Simulation summary

| Formula | Functional | Remark | Result | experiment |
|---|---|---|---|---|
| I$\bar{4}$3d Sc$_4$C$_3$(110) on I$\bar{4}$2d CuGaS$_2$(110) | r2SCAN+rVV10 with HSE06 band edges | - | valence-band edge of Sc$_4$C$_3$ above that of CuGaS$_2$ 0.672 eV; conduction-band edge of Sc$_4$C$_3$ above that of CuGaS$_2$ -0.542 eV | - |
| SrTiO$_3$/CaHfO$_3$, strained to SrTiO$_3$ (001) | a dielectric-dependent hybrid+SOC | - | valence-band edge of SrTiO$_3$ above that of CaHfO$_3$ 0.673 eV; computed band gap of SrTiO$_3$ 3.45 eV; computed band gap of CaHfO$_3$ 6.71 eV | - |
| 1L-BiOCl/1L-GeI$_2$ | r2SCAN+rVV10 with HSE06 band edges | - | conduction-band edge of BiOCl above that of GeI$_2$ -1.11 eV | - |
| Fd-3m Ca2Nb2O7(110) on F-43m InP(110) | r2SCAN+rVV10 | - | ideal work of separation 0.176 J m-2; smallest cross-interface atomic separation 1.68 Å; interface dipole -1.23 eV | - |
| Cmce Bi$_2$TeO$_6$(010) on P$\bar{4}$m2 Si$_3$Ge(110) [diamond structure (100)], coincidence cell 2 | r2SCAN+rVV10 with HSE06 band edges | - | conduction-band edge of Bi$_2$TeO$_6$ above that of Si$_3$Ge 0.230 eV | - |
| F$\bar{4}$3m CdS(100) with a Fm$\bar{3}$m Rh$_2$P(100) overlayer | r2SCAN+rVV10 | this method failed a lab check: work of separation | ideal work of separation 2.31 J m-2 | - |
| Ge/In$_{0.0625}$Al$_{0.8125}$Ga$_{0.125}$As$_{0.1875}$P$_{0.8125}$, strained to Ge (110) | HSE06+SOC | - | valence-band edge of Ge above that of In$_{0.0625}$Al$_{0.8125}$Ga$_{0.125}$As$_{0.1875}$P$_{0.8125}$ 1.36 eV; computed band gap of Ge 0.716 eV; computed band gap of In$_{0.0625}$Al$_{0.8125}$Ga$_{0.125}$As$_{0.1875}$P$_{0.8125}$ 2.04 eV | - |
| Fm$\bar{3}$m BaF$_2$(111) on Fm$\bar{3}$m CaF$_2$(111) | r2SCAN+rVV10 with HSE06 band edges | - | valence-band edge of BaF$_2$ above that of CaF$_2$ 0.425 eV; conduction-band edge of BaF$_2$ above that of CaF$_2$ -0.232 eV | - |
| Fm$\bar{3}$m NbN(100) contact on Fm$\bar{3}$m Li$_2$O(111) | r2SCAN+rVV10 with HSE06 band edges | this method failed a lab check: a barrier's change between two metals on one substrate | φ$_{Bn}$ 3.16 eV; φ$_{Bp}$ 3.51 eV | - |
| Imm2 SrSi$_6$N$_8$(100) on R$\bar{3}$m BaNiF$_6$(11$\bar{2}$0) | r2SCAN+rVV10 with HSE06 band edges | - | valence-band edge of SrSi$_6$N$_8$ above that of BaNiF$_6$ 2.72 eV; conduction-band edge of SrSi$_6$N$_8$ above that of BaNiF$_6$ 3.18 eV | - |
| Fm-3m RbH(100) on P63mc InN(10-10), fit 2 | r2SCAN+rVV10 | - | ideal work of separation 0.873 J m-2; smallest cross-interface atomic separation 1.85 Å; interface dipole -2.94 eV | - |
| Amm2 BaTiO$_3$(010) on Pm$\bar{3}$m SrTiO$_3$(100), coincidence cell 3 | r2SCAN+rVV10 with HSE06 band edges | - | valence-band edge of BaTiO$_3$ above that of SrTiO$_3$ -0.381 eV; conduction-band edge of BaTiO$_3$ above that of SrTiO$_3$ -0.201 eV | the interface of SrTiO3 with BaTiO3: valence band offset = 0 eV (in size) |
| Pm$\bar{3}$n Mo$_3$Ga(110) with a Pm$\bar{3}$m Ti$_3$AlN(110) overlayer | r2SCAN+rVV10 | - | ideal work of separation 5.67 J m-2; smallest cross-interface atomic separation 2.49 Å; contact potential difference Φ(Ti$_3$AlN) − Φ(Mo$_3$Ga) -0.536 eV | - |
| Fm$\bar{3}$m Cu(111) with a P4$_2$/mnm CoGa$_3$(111) overlayer, coincidence cell 2 | r2SCAN+rVV10 | - | ideal work of separation 2.61 J m-2; smallest cross-interface atomic separation 2.38 Å; contact potential difference Φ(CoGa$_3$) − Φ(Cu) -0.270 eV | - |
| Fm-3m Li2O(111) on C2/m AlNbO4(001) | r2SCAN+rVV10 | - | ideal work of separation 0.853 J m-2; smallest cross-interface atomic separation 1.88 Å; interface dipole -2.03 eV | - |
| Pnnm CaCl$_2$(010) with a Pm$\bar{3}$m LuPd(111) overlayer | r2SCAN+rVV10 | - | smallest cross-interface atomic separation 2.60 Å; interface dipole -0.555 eV | - |